Calculated properties

| formula | method | remark | thermochemical threshold Eth(0 K) [eV] |
|---|---|---|---|
| electron-induced heterolytic cleavage FeF(CO)2 → Fe(CO)2⁺ + F⁻ in the gas phase | B2GP-PLYP-D3(BJ)//ωB97X-D3(BJ) | not checked against measurements; a ground state's spin is unsure; spin-contaminated | 7.66 |
| process e⁻ + ZnCl(OAc) → ZnCl + OAc⁻ (dissociative attachment, gas phase) | ωB97M-V//ωB97X-D3(BJ) | not checked against measurements | 1.20 |